First-principles data

orthorhombic TiNb in #59 was studied in WC (remark: doubtful), where its Fermi velocity averaged over the Fermi surface equals 2.925 10⁵ m/s.
Within PBEsol, InAu3 in Fm-3m (remark: doubtful) is found to have a Fermi velocity averaged over the Fermi surface of 13.39 10⁵ m/s.
Within LAK, orthorhombic InAlAsN in #25 (+1.5% equibiaxial strain in (001)) is found to have a Fermi velocity averaged over the Fermi surface of 7.646 10⁵ m/s.
L12 Ag₃Au in #221 was studied in BLYP (remark: doubtful), where its Fermi velocity averaged over the Fermi surface equals 10.20 10⁵ m/s.
Within SCAN, cubic GaAl in #221 (remark: doubtful) is found to have a Fermi velocity averaged over the Fermi surface of 15.88 10⁵ m/s.
hexagonal close-packed Sn (pressurized to 3 GPa) was studied in WC (remark: doubtful), where its Fermi velocity averaged over the Fermi surface equals 13.21 10⁵ m/s.
half-Heusler ErNiSb in F-43m (-0.75% biaxial strain in the (001) plane) was studied in LDA, where its Fermi velocity averaged over the Fermi surface equals 0.435 10⁵ m/s, its near-EF spin polarization equals -93.68 % and its largest single-site spin moment (m_max) equals 2.583 Bohr magnetons.
Within PBEsol, cubic NaGe in #227 is found to have a Fermi velocity averaged over the Fermi surface of 6.300 10⁵ m/s.